* alpha-gallium(III) oxide [R-3c], Cu atom occupying a Ga lattice site (Cu_Ga), neutral defect with 2 unpaired electrons: HSE06 interatomic separation r(Cu-O) for the 3 O atoms closest to Cu 1.96 Å, force constant k of the Cu–O stretch (3 nearest O atoms) 5.1 eV/Å², d(Cu–O) for the 4th–6th nearest O atoms 2.03 Å, Cu–O stretching force constant for the 4th to 6th nearest O atoms 3.2 eV/Å²